First-principles data

Q: What does DFT-r2SCAN give for perovskite MnVO₃ (remark: the magnetic order is undecided)?
A: The net magnetization is 1.20 μB/atom.

Q: What does r²SCAN+DMFT at 600 K with a fixed double counting, paramagnetic give for MnFeNi₂B₂ (space group No. 111) (double counting: fixed, bands: r2scan, kelvin: 600)?
A: The PM-state E_gap (DMFT) is 0.0 eV, the largest long-time local moment (z component, paramagnetic DMFT) is 0.55 Bohr magnetons and the highest DMFT-calculated instantaneous local moment along the quantization axis is 1.98 Bohr magnetons.